DFT results

Br-substituted H:Si(100)-(2×1) (1.7 Br/nm² replacing H, originally one H per dimer atom), recoil ejection of SiBr from the surface, kick along the outward normal to the group SiBr as a whole, which has 3 Si-Si bonds to the surface and whose Si lies 2.08 Å below the highest atom, 1.18 nm² cell at 0 K
functional: r²SCAN
pre-kick average length of its Si-Si surface bonds: 2.37 angstrom
Si–Br distance inside the group before the recoil kick: 2.25 angstrom
pre-recoil total Bader charge of the fragment: -0.20 e